Simulation summary

LuCuO2 in P6_3/mmc by r2SCAN => hole mass (in the ab plane) 2.5 m_e, hole mass (along c) 11 m_e
Sr2Np2N5 in Ima2 by r2SCAN => hole mass (along b) 3.6 m_e, hole mass (along c) 8.8 m_e
Li7NpO6 in R3 by r2SCAN => hole mass (in the ab plane) 14 m_e
C8H12O2S in P2_1 by r²SCAN+rVV10 => hole mass (along b) 16 m_e, hole mass (along a) 39 m_e